Calculated properties

HSE gives interstitial C near the interface of SiO2 on the polar faces of 4H-SiC (4.5 Å into the amorphous SiO2 from interface 2, the C face, (000-1), of 4H-SiC against SiO2, bonded to 1 O + 1 Si at charge +2, bonded to 1 O + 2 Si at charge -2) (remark: one site in one model; includes a wider rearrangement of the stack; not converged with the cell's size; this method missed its lab check) a Hubbard U of the defect level, U_eff, with q = +1 as the middle charge state of 0.53 eV.

TASK predicts that an In monovacancy near the interface of Al2O3-capped, As-terminated In0.5Ga0.5As(001) (5.4 Å into In0.5Ga0.5As from interface 2, lower As-terminated (001) In0.5Ga0.5As against Al2O3, site bonded to 4 As) (remark: one site in one model; the same calculation in HSE06 missed its lab check) has a Hubbard U of the defect level, U_eff, with q = -1 as the middle charge state of 0.98 eV and a Hubbard U of the defect level, U_eff, with q = -2 as the middle charge state of -0.23 eV.

r²SCAN gives N on O's site in amorphous Ga-Zn oxide (Ga:Zn = 1:1) (at an O site originally bonded to Ga at 1.86 Å, Ga at 1.87 Å, Zn at 1.93 Å) (remark: a learned potential made the glass; not checked against measurements, and a related check on crystals missed; a single hole may be bound too weakly; one site in one model; the holes would rather be in the valence band) an effective U of the defect of 1.06 eV.

HISS predicts that W on Si's site near the interface of SiO2 on Si(001) (model 3) (site in the amorphous SiO2 film, 1.4 Å off interface 2, CN = 4 (O)) (remark: one site in one model; not converged with the cell's size; the same calculation in HSE06 missed its lab check) has a Hubbard U of the defect level, U_eff, with q = +1 as the middle charge state of 1.19 eV.

TASK predicts that an Al vacancy near the interface of SiO2 on the polar faces of Al0.25Ga0.75N (3.1 Å into the Al0.25Ga0.75N from interface 1, the metal face, (0001), of Al0.25Ga0.75N against SiO2, at a site bonded to 4 N) (remark: one site in one model; the defect moves or rebonds away from this site; not converged with the cell's size; a broken-symmetry spin state; the same calculation in HSE06 missed its lab check) has a Hubbard U of the defect level, U_eff, with q = +2 as the middle charge state of -0.71 eV.

TASK gives a vacancy on the Si site near the interface of the HfO2/SiO2 layers on Si(001) (1.7 Å into the silicon beneath its SiO2-covered top (001) surface (interface 1), position bonded to 4 Si) (remark: one site in one model; includes a wider rearrangement of the stack; not converged with the cell's size; the same calculation in HSE06 missed its lab check) a Hubbard U of the defect level, U_eff, with q = -1 as the middle charge state of 0.62 eV.

r2SCAN+rVV10 gives interstitial oxygen near the interface between amorphous Al2O3 and monolayer MoS2 (inside the amorphous Al2O3 film, 5.5 Å off interface 1, +1 state bonded to 2 aluminum and 1 oxygen, -2 state bonded to 3 aluminum) (remark: one site in one model; its depth differs with its charge; the same calculation in HSE06 missed its lab check) a Hubbard U of the defect level, U_eff, with q = 0 as the middle charge state of 0.91 eV.

HSE gives substitutional La on an Hf site near the amorphous HfO2/amorphous InGaZn4O7 interface (site in the amorphous HfO2 film, 0.8 Å off interface 1, CN = 5 (O)) (remark: one site in one model; involves a charge at which the stack's own anions bond to each other; this method missed its lab check) a Hubbard U of the defect level, U_eff, with q = 0 as the middle charge state of -1.23 eV.

HISS gives interstitial O near the interface of amorphous Al2O3 on amorphous In3GaZn2O8 (6.2 Å into the amorphous In3GaZn2O8 from interface 2, bonded to 1 In + 2 O at charge +2, bonded to 2 In + 1 Zn at charge -2) (remark: one site in one model; the defect moves or rebonds away from this site; not converged with the cell's size; its depth differs with its charge; the same calculation in HSE06 missed its lab check) a Hubbard U of the defect level, U_eff, with q = -1 as the middle charge state of -0.60 eV.

HSE gives N on O's site near the interface of amorphous SiO2 on amorphous InGaZnO4 (5.5 Å into the amorphous SiO2 from interface 1, at a site bonded to 2 Si) (remark: one site in one model; not converged with the cell's size; this method missed its lab check) a Hubbard U of the defect level, U_eff, with q = +1 as the middle charge state of -0.47 eV.

r²SCAN gives a Ga vacancy near the interface between HfO2 and GaAs(110) (5.0 Å into GaAs from interface 2, lower (110) face of GaAs against HfO2, site bonded to 4 As) (remark: one site in one model; the defect moves or rebonds away from this site; a broken-symmetry spin state; the same calculation in HSE06 missed its lab check) a Hubbard U of the defect level, U_eff, with q = 0 as the middle charge state of -0.61 eV and a Hubbard U of the defect level, U_eff, with q = -1 as the middle charge state of 0.28 eV.

TASK gives La on Hf's site near the interface of monoclinic HfO2(001) on amorphous SiO2 (distance from interface 2 into m-HfO2: 0.9 Å, site bonded to 7 oxygen atoms) (remark: one site in one model; involves a charge at which the stack's own anions bond to each other; the same calculation in HSE06 missed its lab check) a Hubbard U of the defect level, U_eff, with q = 0 as the middle charge state of 0.15 eV.

TASK gives the Ge interstitial near the interface between HfO2/SiO2 and Si0.75Ge0.25(001) strained to Si (0.3 Å into the Si0.75Ge0.25 from interface 4, the lower (001) face of Si0.75Ge0.25 against SiO2, bonded to 3 Ge + 2 Si at charge +2, bonded to 1 Ge + 1 H + 1 Si at charge -1) (remark: one site in one model; the defect moves or rebonds away from this site; the same calculation in HSE06 missed its lab check) a Hubbard U of the defect level, U_eff, with q = +1 as the middle charge state of -0.61 eV and a Hubbard U of the defect level, U_eff, with q = 0 as the middle charge state of 2.38 eV.

HSE gives V_N near the Si3N4/GaN interface on the polar faces of GaN (2.2 Å into amorphous Si3N4 from interface 2 (N face, (000-1), of GaN), site bonded to 3 Si) (remark: one site in one model; not converged with the cell's size; this method missed its lab check) a Hubbard U of the defect level, U_eff, with q = 0 as the middle charge state of 0.50 eV.

HSE gives a near-interface Si vacancy in Si4O5N2/Si(001) (3.4 Å into Si from interface 1, 4-fold Si-coordinated site) (remark: one site in one model; a nearby site is lower; a lower state of another sort isn't counted; a broken-symmetry spin state; this method missed its lab check) a Hubbard U of the defect level, U_eff, with q = +1 as the middle charge state of 0.22 eV and a Hubbard U of the defect level, U_eff, with q = 0 as the middle charge state of 0.65 eV.

HISS gives substitutional N on an O site near the amorphous Al2O3/amorphous InGaZn4O7 interface (at a depth of 6.4 Å in amorphous InGaZn4O7 from interface 1, with 1 Ga, 1 In and 2 Zn nearest neighbors) (remark: one site in one model; a nearby site is lower; a lower state of another sort isn't counted; includes a wider rearrangement of the stack; not converged with the cell's size; the same calculation in HSE06 missed its lab check) a Hubbard U of the defect level, U_eff, with q = +4 as the middle charge state of -0.31 eV.